Simulation summary

Formula, Symmetry, Case, Method, Cell volume per atom [Å^3/atom]
CuNi2, "I4/mmm, #139", (001) in-plane biaxial strain of -1%, MACE-MPA-0 (machine-learned potential), 11.2
MoW3O12, "P4, #75", -, r²SCAN+rVV10, 13.3